Calculated properties

DFT-LDA gives an Ir substitutional on Pt (IrPt) in Ca3Pt2In3 (#157) (1-in-6 replacement) a near-Fermi-level density of states (DOS, window half-width ≈ 0.4 eV) of 0.558 states/eV per atom.
r2SCAN+SOC predicts that the (001) surface of Ca5Pt2 (#15) (3.7 Å thick) has a work function φ of 2.8 eV.
GGA-PBEsol predicts that an As substitutional on Si (AsSi) (site 5 of 8) in Ge3Si8C (#156) (1-in-32 replacement) has a calculated occupied-unoccupied gap of 0.000 eV.
HSE06 hybrid DFT gives the (010) surface of OsSbTe (P21/c) (9.8 Å film) a calculated band gap of 0.0 eV.
SevenNet-l3i5 (machine-learned potential) predicts that a free-standing 2D crystal of TiCrCl6 (remark: doubtful: the cell and its end members may not have kept one structure) has a mixing energy relative to isostructural CrCl3 and TiCl3 sheets of 2.637 meV per atom.
r2SCAN meta-GGA gives the (11-20) surface of CaCu2Al (#160) (6.3 Å thick) a near-Fermi-level density of states (DOS, window half-width ≈ 0.2 eV) of 0.486 states/eV per atom.
r2SCAN+rVV10 predicts that Sc6Zn2CS (C2/m) has an E_form of -0.8 eV atom⁻¹.
r2SCAN+D3(BJ)-ATM gives a Cd substitutional on In (CdIn) in Zr4InGe (#124) (12.5% Cd doping) (remark: doubtful) a near-Fermi-level density of states (DOS, window half-width ≈ 0.4 eV) of 0.776 states/eV per atom.
HSE06 hybrid DFT gives an Al substitutional on Ge (Al_{Ge}) in Ta2V2GeSi (#99) (1-in-4 replacement) a near-Fermi-level density of states (DOS, window half-width ≈ 0.4 eV) of 0.356 states/eV per atom.
MACE-MPA-0+D3(BJ) (machine-learned potential) gives a Ge substitutional on P (GeP) in Ga4Al2PAs5 (#146) (1-in-4 replacement) a ΔE_sub of 1.4 eV.
GGA-PBEsol predicts that SrCu3Si2 (#194) has a near-Fermi-level density of states (DOS, window half-width ≈ 0.4 eV) of 0.371 states/eV per atom.
r2SCAN meta-GGA gives a neutral Se vacancy (site 3 of 4) in MoVS2Se2 (Pm) (24-atom cell) a near-Fermi-level density of states (DOS, window half-width ≈ 0.4 eV) of 0.198 states/eV per atom, a spin polarization around the Fermi energy of 8.38 %, a total spin magnetic moment of the cell of 1.868 Bohr magnetons and a largest single-site spin moment (m_max) of 0.696 Bohr magnetons.